Calculated properties

Calculations on GeSb₂Se₄ in R-3m, No. 166 with rev-vdW-DF2 yield an energy relative to the I-4m2 phase of 105.6 meV atom⁻¹.
With GGA-PBEsol, we obtain for PbSi in P6₃/mmc, No. 194 (remark: doubtful: it includes the strain energy of another functional's geometry) an energy relative to the I-4m2 phase of 26.98 meV atom⁻¹.